Q: What does r2SCAN+rVV10 give for CoCrNbNiO6 (No. 148)?
A: The magnetic moment is 0.0 μ_B/atom.

Task: estimate the r2SCAN+U result for Er8Mo7O24W (No. 1) (remark: 4f moments left out).
Answer: magnetic moment 0.0 μ_B/atom

Q: What does DFT (r2SCAN) give for Cu12GeTe16V4 (No. 217)?
A: The magnetic moment is 0.0 μ_B/atom.

Task: estimate the r2SCAN+rVV10 result for Bi2In5Te (No. 8).
Answer: magnetic moment 0.0 μ_B/atom

Q: What does DFT (r2SCAN) give for IrO6Sr2Ta (No. 194)?
A: The magnetic moment is 0.0 μ_B/atom.

Q: What does hybrid DFT (HSE06) give for BeCu2S2Se2Si (No. 7)?
A: The magnetic moment is 0.0 μ_B/atom.

Q: What does DFT (r2SCAN) give for Ga7NbO12 (No. 2)?
A: The magnetic moment is 0.0 μ_B/atom.

Q: What does DFT (r2SCAN) give for CaMg14PbTe16 (No. 115)?
A: The magnetic moment is 0.0 μ_B/atom.

Q: What does HSE06+D3 give for Ba3F48P8Ra (No. 38)?
A: The magnetic moment is 0.0 μ_B/atom.

Q: What does DFT (r2SCAN) give for Hf2Mn4Si5 (No. 72)?
A: The magnetic moment is 0.0 μ_B/atom.

Task: estimate the hybrid DFT (HSE06) result for Al2BaGe2N6Sr (No. 7).
Answer: magnetic moment 0.0 μ_B/atom

Q: What does DFT (r2SCAN) give for Nd2MgHfO6 (P21/c) (remark: 4f moments left out)?
A: The magnetic moment is 0.0 μ_B/atom.

Task: estimate the rev-vdW-DF2 result for GeLa6Te5 (No. 164).
Answer: magnetic moment 0.0 μ_B/atom

Task: estimate the hybrid DFT (HSE06) result for Al2O5V (No. 63) (remark: the magnetic order is undecided).
Answer: magnetic moment 0.1 μ_B/atom

Q: What does r2SCANh give for Ge2NaO5Rb (No. 14)?
A: The magnetic moment is 0.0 μ_B/atom.

Task: estimate the DFT (r2SCAN) result for CaCuI (No. 164).
Answer: magnetic moment 0.0 μ_B/atom

Q: What does r2SCAN+rVV10 give for Bi23MoS6Se30 (No. 8) (remark: the magnetic order is undecided)?
A: The magnetic moment is 0.1 μ_B/atom.

Task: estimate the DFT (r2SCAN) result for C6MoNb5 (No. 51).
Answer: magnetic moment 0.0 μ_B/atom

Task: estimate the DFT (r2SCAN) result for Li2O4W (No. 2).
Answer: magnetic moment 0.0 μ_B/atom

Task: estimate the r2SCANh result for LiMg7Hg7TcSe8S8 (Pm).
Answer: magnetic moment 0.0 μ_B/atom

Task: estimate the r2SCAN+U result for F8Fe7Mg4O32S8V (No. 2) (remark: the magnetic order is undecided).
Answer: magnetic moment 0.0 μ_B/atom

Q: What does DFT (r2SCAN) give for FeMn3Os4 (No. 38)?
A: The magnetic moment is 0.0 μ_B/atom.

Q: What does hybrid DFT (HSE06) give for KSrY(BO3)2 (R3m)?
A: The magnetic moment is 0.0 μ_B/atom.

Task: estimate the DFT (r2SCAN) result for BiCe8O24Th3 (No. 156) (remark: the magnetic order is undecided).
Answer: magnetic moment 0.0 μ_B/atom